Calculated properties

We ran DFT (r2SCAN) on the neutral V_Ti defect in Co3 Cu1 Ta1 Ti1 (R3m) (supercell of 24 atoms) and found that its mean radial displacement of the defect's first coordination shell (positive outward) is -0.045 angstrom and its largest host-atom relaxation distance is 0.411 angstrom.